Compound & System & Method & Remark & Lower limit of log10 of the uptake rate on Mo(110) over that on SiO2 (150 °C) & Upper limit of log10 of the uptake rate on Mo(110) over that on SiO2 (150 °C) \\
\hline
clean Mo(110) compared with amorphous SiO₂ with an OH density of 4.1 nm⁻² & initial uptake of tetrakis(dimethylamido)molybdenum after the inhibitor acetic acid (100 Pa; a layer with a one-molecule gap in each cell wherever it stays), precursor partial pressure 10 Pa & transition-state theory on r2SCAN+rVV10 (no better than guessing on published processes) & this method missed its lab check on sticking probabilities; first steps on ideal surfaces, not a film's selectivity; one patch of a glass that a learned potential made; the limits are for a further step that takes 1 s or no time; the slab has a lower form; this approach missed its lab check on selectivity; uptake on SiO2 is rough & 0.0 & 3.1 \\